Simulation summary

When strontium calcium scandium oxide (SrCaSc4O8) (F-43m) is calculated with r2SCAN+D3(BJ), the hole mass (harmonic mean over directions) is 1.587 m_e, the highest zone-centre vibration of the computed cell is 655.3 cm⁻¹ and the energy of mixing from CaSc2O4 and SrSc2O4 in the Fd-3m structure is 3.574 meV/atom.
We ran r²SCAN on yttrium scandium gold silicide (Y3Sc3AuSi2) (P-62m) and found that its volume is 23.2 Å³/atom.
When ZrSi2-type HfGe2 (-1.5% isotropic strain within the (001) plane) is calculated with PBEsol, the density of states within about 0.2 eV of the Fermi level is 0.261 states/eV per atom, the energy relative to the unstrained cell is 5.017 meV/atom and the mean in-plane stress, positive in tension is -3.231 GPa.
We ran r²SCAN on the Ir-Au-Zn compound Ir2AuZn3 (Cmmm) and found that its lattice constant a is 4.219 Å, its lattice constant b is 12.72 Å, its lattice constant c is 3.147 Å, its density is 15.29 g/cm³ and its mean distance to the nearest neighbour is 2.602 Å.
We ran r²SCAN on Ba2Cu2STeSe (Cm) (-1% isotropic strain within the (001) plane) and found that its energy relative to the unstrained cell is 1.193 meV/atom and its mean in-plane stress, positive in tension is -0.746 GPa.
When barium calcium arsenide (BaCa8As6) (R-3) is calculated with r²SCAN, the volume is 30.2 Å³/atom.
We ran EAM (force field) on the Ag-Cu compound Ag5Cu3 (P4/mmm) (under uniaxial strain of +1.5% in the [110] direction) and found that its energy relative to the unstrained cell is 0.524 meV/atom and its uniaxial stress, positive in tension is 0.768 GPa.
When antifluorite Mg2Si (under uniaxial strain of +2.4% in the [001] direction) is calculated with r2SCANh, the computed smallest direct gap is 2.736 eV, the energy relative to the unstrained cell is 4.527 meV/atom and the uniaxial stress, positive in tension is 2.894 GPa. When unstrained Mg2Si (Fm-3m) is measured, the smallest direct gap is 2.17 eV.